First-principles data

Compound	Space group	Case	expt.	Method	Remark	Result
Ge₇C	P4̄3m	(111) in-plane biaxial strain of +1.6%, no out-of-plane cell relaxation	-	CHGNet 0.3.0 (machine-learned potential)	-	strain-induced change in total energy 4.571 meV per atom; mean in-plane stress σ_∥ (positive = tensile) 2.358 GPa
CaCdPH	P6₃mc	(0001)-plane biaxial strain: -1%	-	r²SCAN	-	hole effective mass (harmonic mean over directions) 0.580 m_e; strain-induced change in total energy 1.547 meV per atom; mean in-plane stress σ_∥ (positive = tensile) -1.240 GPa
Al₈P₂As₄BiSb	I4̄2m	-	-	r²SCAN	doubtful	hole effective mass (harmonic mean over directions) 0.375 m_e
MgVN2	R-3m	no spin	-	v2-sregTM	-	calculated band gap E_g 0.00 eV
PtCu	Cmmm	-	-	DFT-LDA	-	density of states within about 0.2 eV of the Fermi energy 0.678 states/eV per atom
Mn₃NbZn₈	P3m1	-	-	DFT-LDA	doubtful: the result may owe much to the strain of another method's geometry	total magnetic moment per atom 0.67 μ_B/atom
Sc₃As₂Se	P3̄m1	using the Sc₃As₂S cell parameters	-	DFT-LDA	-	calculated band gap E_g 0.00 eV
CrRu₃	Pm3̄m	under uniaxial strain of +2.4% in the [001] direction, other dimensions fixed	-	GGA-PBEsol	-	density of states within about 0.2 eV of the Fermi energy 1.097 states/eV per atom; mean carrier speed at the Fermi energy 4.261 10⁵ m/s; strain-induced change in total energy 10.61 meV per atom; σ (uniaxial, tension positive) 10.52 GPa
SnO₂	P2₁/c	-	SnO2 (rutile, P42/mnm): highest zone-centre phonon = 776 cm⁻¹ (B2g Raman)	GGA-PBEsol	without LO-TO splitting	highest phonon wavenumber at q = 0 (without LO–TO splitting) 800 1/cm
HfTiS₃Se	Pm	(100)-plane biaxial strain: +0.5%	-	HSE06+D3	-	calculated minimum direct band gap 0.996 eV; strain-induced change in total energy 0.374 meV per atom; mean in-plane stress σ_∥ (positive = tensile) 0.819 GPa
YCuSi	P4/nmm	pressure: 3 GPa	-	AM05	-	density of states within about 0.2 eV of the Fermi energy 0.400 states/eV per atom
BaSrZn₂Si₂	P6̄m2	-	-	PET-OMAD-S (machine-learned potential)	-	isotropic shear modulus μ (Hill approximation) 35.37 GPa; Hill-averaged Young's modulus 85.40 GPa; elastic modulus C11 113.4 GPa; elastic modulus C12 27.27 GPa; elastic modulus C13 20.53 GPa; elastic modulus C33 81.10 GPa
Al2Sn2O7	C2/c	-	-	HSE	-	calculated band gap E_g 3.94 eV
InFeRh4Al2	P4/mmm	-	-	N12	not the ground state	heat of formation -0.61 eV per atom
Ag₂AlTlS₄	I4̄	-	-	PET-OMat-S (machine-learned potential)	-	isotropic shear modulus μ (Hill approximation) 16.19 GPa; Hill-averaged Young's modulus 44.11 GPa; elastic modulus C11 68.12 GPa; elastic modulus C12 48.00 GPa; elastic modulus C13 46.68 GPa; elastic modulus C33 63.61 GPa
Ti4AlC2O	P-6m2	on the lattice of Ti4GaC2O	-	OFR2	-	density of states within about 0.2 eV of the Fermi energy 0.374 states/eV per atom